First-principles data

1. ScNi$_4$Au (space group F$\bar{4}$3m, cubic), zinc-on-nickel substitution (Zn$_{Ni}$), 25% Zn: DFT (PBEsol) DOS near E$_F$ (about ±0.4 eV) 0.612 states/eV per atom
2. Sc$_2$V$_3$O$_8$ (space group C2/m, monoclinic), (100) surface plane, 5.0 Å film: r2SCAN meta-GGA magnetic moment per atom 0.4 μB per atom
3. Pd2Ag5 (space group C2/m), neutral Pd vacancy, 28-atom cell: HSE06 hybrid DFT DOS near E$_F$ (about ±0.4 eV) 0.220 states/eV per atom
4. TiNbMo$_2$Al$_{12}$ (space group I4/mmm, tetragonal), neutral antisite niobium on the aluminum sublattice (Nb$_{Al}$) (next to 8 Al, 2 Mo, 1 Nb and 1 Ti), 32-atom cell: r2SCAN meta-GGA average nearest-neighbor outward relaxation at the defect site 0.013 angstrom, maximum host-atom displacement 0.148 angstrom
5. MgCu$_2$SnTe$_4$ (space group P$\bar{4}$2m, tetragonal), neutral tin vacancy (V$_{Sn}$), 32-atom cell: optB88-vdW DOS near E$_F$ (about ±0.4 eV) 0.528 states/eV per atom
6. Fe$_2$GaB$_2$ (space group Cmmm, orthorhombic): DFT (PBEsol) atomic volume 9 Å³ per atom
7. Ti$_4$VGa$_3$ (space group I4/mcm, tetragonal), (100) surface plane, 10.0 Å film: r2SCAN meta-GGA (remark: doubtful) avg. NN distance r$_{NN}$ 2.608 angstrom, film thickness (nucleus to nucleus) 9.166 angstrom, shortest interatomic contact 2.501 angstrom
8. MgS (space group Pmmn), neutral S vacancy (site 1 of 2), 72-atom cell, S-rich: r2SCAN meta-GGA formation energy E$_f$ 4.8 eV